Calculated properties

lanthanum trialuminide (R-3m, no. 166) was studied in GGA-PBEsol, where its density of electronic states g(E) within roughly 0.4 eV on either side of the Fermi level equals 0.564 states/eV per atom and its total-energy difference E − E_P63/mmc equals 47.94 meV atom⁻¹.

zinc blende cobalt mononitride (at 12 GPa) was studied in r²SCAN, where its a-axis lattice constant equals 4.158 Å, its density equals 6.740 g/cm^3, its mean NN distance equals 1.800 Å, its minimum distance from N to its nearest neighbors equals 1.800 Å, its maximum first-shell N–neighbour separation r_max equals 1.800 Å and its relative change in volume ΔV/V_0 equals -3.966 %. In experiments on CoN (zincblende, F-43m) at ambient pressure, a = 4.297 Å.

Ni2AgCuIn2 (P3m1, no. 156) (-3% biaxial strain in the (11-20) plane, other dimensions held) was studied in GGA-PBEsol, where its density of electronic states g(E) within roughly 0.2 eV on either side of the Fermi level equals 0.441 states/eV per atom, its energy difference ΔE with respect to the unstrained lattice equals 26.99 meV atom⁻¹ and its average in-plane normal stress (+ tensile, − compressive) equals -10.77 GPa.

MgCu2In2S5 (Cm) (+1.5% biaxial strain in the (010) plane) was studied in HSE, where its computed band gap equals 1.21 eV.

Within LDA, Ag3CuPd2Sn2 (Amm2, no. 38) is found to have a computed band gap of 0.00 eV.

Within GGA-PBEsol, MgZn3STe3 (Pm, no. 6) is found to have an electron band mass of 0.13 m0.

K2NiF4-type calcium orthosilicate (+2.4% uniaxial strain along [110], other dimensions held) was studied in GGA-PBEsol, where its energy difference ΔE with respect to the unstrained lattice equals 5.830 meV atom⁻¹ and its σ (uniaxial, tension positive) equals 7.172 GPa.

BeCd4Se5 (R3m, no. 160) was studied in HSE, where its computed band gap equals 1.72 eV.